First-principles data

| formula | case | method | remark | activation energy from the local Arrhenius slope for gaseous product desorption at 250 °C [eV] | decadic logarithm of the rate constant for release of the gaseous product from the surface in s⁻¹ at 250 °C |
|---|---|---|---|---|---|
| a-HfO<sub>2</sub> (F coverage: 6.7 nm⁻²) | reaction F* + Hf(NEtMe)4 → NEtMe* + HfF(NEtMe)3 (Hf(NEtMe)4 = tetrakis(ethylmethylamido)hafnium), at a gas pressure of 10 Pa, in a 1.19 nm² simulation cell | transition-state theory on rev-vdW-DF2//r²SCAN+rVV10 | not checked against measurements; one patch of a glass that a learned potential made; the slab has a lower form | 1.46 | 8.3 |